Calculated properties

* TaNbAs2 (space group #44), neutral niobium vacancy (V_Nb), -2.4% equibiaxial strain parallel to (001) ({001} of the underlying tetragonal lattice), 36-atom simulation cell, pure elements as reservoirs: SOGGA11 formation enthalpy 3.58 eV
* ZnAt2 (space group #122), neutral oxygen at an interstitial site (O_i), calculated in a cell of 30 atoms: HSE06 maximum atomic displacement in the host lattice 1.720 Å
* TiNi3Zn2 (space group P-3m1), (10-10) surface, 7.1 Å film: BEEF-vdW (remark: doubtful: it includes the strain energy of another functional's geometry) surface formation energy 1.87 J m-2
* (110)-oriented La2AsSb surface (space group #123), 12.6 Å thick: HISS+SOC (remark: doubtful: the gap is so narrow that the bands may be crossed or inverted) calculated Eg 0.03 eV